We ran r2SCAN meta-GGA on an O atom (bonded to 4 In; 2.50 Å from the defect) at an O vacancy (charge +2; the missing O was bonded to 2 In and 2 Zn; nearest metals In at 2.4 Å, Zn at 2.5 Å, Zn at 2.5 Å, In at 2.7 Å and Zn at 3.0 Å) in a-InGaZnO (In:Ga:Zn = 5:1:3) (remark: not checked against measurements; a learned potential made the glass; without the cell's charged background, about 0.2 eV higher per unit of positive charge; with the core hole its sign may differ) and found that its ΔE_B(O 1s, initial state) with respect to the pristine-film O average is 0.29 eV and its initial-state ΔBE(O 1s) vs. the same atom without the defect is 0.48 eV.